Simulation summary

WC run on Ti₃NbC₂N₂ (space group No. 166), at 12 GPa finished: electronic density of states near the Fermi level (within about 0.2 eV) = 0.356 states/eV per atom
HSE12s run on YSc3O6 (space group R-3) finished: calculated band-gap energy = 6.30 eV
r²SCAN run on AuNiS₂ (space group No. 15) finished: electronic density of states near the Fermi level (within about 0.2 eV) = 0.496 states/eV per atom
DD-r2SCANH run on YSc2InN4 (space group Cm) finished: calculated E_g^dir = 2.455 eV